First-principles data

According to r2SCAN, CaH<sub>4</sub>Mg<sub>3</sub>N<sub>4</sub> (P2, no. 3) (remark: doubtful: the cell and its end members may not have kept one structure) has a mixing energy relative to MgHN and CaHN in the Ama2 structure of 58.51 meV/atom.
According to r2SCAN, CaH<sub>2</sub>MgN<sub>2</sub> (Pnnm, no. 58) (remark: doubtful: the cell and its end members may not have kept one structure) has a mixing energy relative to MgHN and CaHN in the Ama2 structure of 92.63 meV/atom.